At the HSE06 ΔSCF level, an Al atom (bonded to 3 O at 1.81 to 1.82 Å and 1 Zr at 2.89 Å; 1.6 Å from the defect's centre; 1.2 Å into the amorphous Al2O3 from the interface) at an O vacancy (charge 0; 0.5 Å into the amorphous Al2O3 from the interface) in a stack of amorphous ZrO$_2$ film on amorphous Al$_2$O$_3$ (remark: atoms' shifts narrowly missed their lab check; one small model of the interface; the frozen core made Al's shifts 12% off in test molecules) shows a ΔE$_B$(Al 2p) relative to the same atom in the defect-free system of -1.20 eV.
According to HSE06, Pt on Zr's site in monoclinic ZrO2 (P21/c) (net spin 1 μB at charge +1 and 0 μB at charge 0) (remark: such energies were too low in their lab check) has a vertical transition energy for radiative electron capture, initial charge state +1 of 3.40 eV and a vertical defect-to-conduction-band transition energy, initial charge 0 of 5.27 eV.
According to HSE06, a pair made of a substitutional N impurity at the P site and a substitutional O impurity at the P site in GaP (charge 0, spin 1/2, about Cs symmetry, nucleus: Ga with 1 N at 2.02 Å and 3 P at 2.38 to 2.40 Å, 3.35 Å from the atom with the most spin) has a Voronoi atomic spin population ρ of 0.017 electrons, a site-projected net spin of s character (PAW sphere) of 0.006 electrons, a PAW-sphere p spin population of the atom of 0.010 electrons and a N$_d$↑ − N$_d$↓ in the atom's PAW sphere of 0.003 electrons.
At the HSE06 level, a Si vacancy with added 3 H near the interface of SiO2 on Si(001) (model 2) (2.7 Å into the Si from interface 1) (remark: one site in one model; includes a wider rearrangement of the stack; not checked against measurements) shows a total energy gain from adding 3 free H atoms, charge state +1 throughout of 8.92 eV, a total energy gain from adding 3 free H atoms, charge state 0 throughout of 8.70 eV, a total energy gain from adding 3 free H atoms, charge state -1 throughout of 8.19 eV, an E$_{bind}$ (positive = bound) referenced to 3 H atoms in vacuum, E$_F$ = E$_V$ of Si of 8.92 eV, a binding energy of 3 H atoms with respect to free atoms, positive for bound, Fermi level at the middle of the Si band gap of 8.70 eV and an energy to remove 3 H atoms to the free-atom limit, Fermi level at the bottom of the Si conduction band of 8.21 eV.
According to HSE06, a pair made of a substitutional Ti impurity at the Hf site and the O vacancy in ferroelectric orthorhombic HfO$_2$ (charge -1, spin 1/2, on the O site with 4 Hf at a mean 2.18 Å, about C1 symmetry, nucleus: Hf with 6 O at 2.05 to 2.22 Å, 3.35 Å from the atom with the most spin, mean of 2 alike) (remark: hardly checked against measurements for such a metal; the electron may be partly the host's own; the isotropic part lacks core polarization) has a ¹⁷⁷Hf HFC principal value A$_{ii}$ (lowest in magnitude) of -20.2 MHz, a principal component of A(¹⁷⁷Hf) with the second-largest magnitude of -21.0 MHz and a ¹⁷⁷Hf A-tensor eigenvalue of largest magnitude of -23.3 MHz.
According to rev-vdW-DF2, an ordered monolayer of the phosphonic acid C10H6F17O3P (R-PO(OH)2 → RPO3H* + ½ H2, R = 1H,1H,2H,2H-perfluorodecyl) on bare (111)-oriented palladium surface (molecules packed at 2.54 per nm², 1 to a cell) (remark: not checked against measurements; r2SCAN+rVV10's magnetism here may be an artefact) has a work function of the unfunctionalized surface of 5.58 eV.
At the r2SCAN level, an O atom (bonded to 1 Ga and 2 Zn; 1.69 Å from the defect) at interstitial H (charge -1; as a hydroxyl; nearest metals Zn at 2.6 Å, Ga at 2.6 Å, Zn at 2.7 Å, Zn at 2.8 Å and Ga at 2.9 Å) in amorphous gallium zinc oxide with an atomic Ga:Zn ratio of 1:1 (remark: not checked against measurements; a learned potential made the glass; metals trap two of the electrons; without the cell's charged background, about 0.2 eV higher per unit of positive charge; with the core hole its sign may differ) shows an initial-state oxygen 1s core-electron binding energy minus its mean value in the film without defects of -0.24 eV and an initial-state ΔBE(O 1s) vs. the same atom without the defect of 0.15 eV.
According to TASK on r2SCAN geometries, SiGe (space group F-43m) doped with Mg to 1.5×10²¹ cm⁻³ (6.25% substitution of Ge) (ordered alloy phase, periodic dopants in the neutral charge state, undoped r2SCAN lattice vectors, spin-orbit effects omitted) (remark: not checked against measurements) has an energy shift of the top of the valence band on doping, with the cores of the host atoms lined up of 0.476 eV, a Bloch character retained by the valence band edge of 75 %, a percentage contribution of magnesium to the valence band maximum (VBM) of 2.7 %, a change in CBM energy due to doping, with the host atom cores as reference of 0.158 eV, an unfolded spectral weight of the conduction band minimum of 94 % and a Mg character of the CBM of 0.7 %.